Formula	Space group	System	Method	Result
Sr4P2Se	Fd-3m	-	r2SCAN+rVV10	rms displacement along one axis at 0 K (Sr) 0.047 Å; rms displacement along one axis at 0 K (P) 0.057 Å; rms displacement along one axis at 0 K (Se) 0.051 Å
monoclinic Ni1 O6 Sr2 Te1	P21/c, no. 14	300 K	r2SCAN+U	frequency below which heat is carried in 100 nm grains (50%) 71 cm-1; frequency below which heat is carried in 100 nm grains (90%) 265 cm-1
monoclinic Mo2 O9 Sb1 Y1	C2/c, no. 15	-	DFT-r2SCAN	electronic permittivity 3.74; ionic permittivity 7.32; refractive index 1.93; birefringence 0.061; reflectance below the gap 0.101; electronic polarisability 23.1 Å³ per formula unit
rhombohedral Ba2 Ca1 O8 V2	R-3m, no. 166	-	DFT-HSE06	electronic permittivity 3.56; refractive index 1.89; birefringence 0.035; reflectance below the gap 0.094; electronic polarisability 21.5 Å³ per formula unit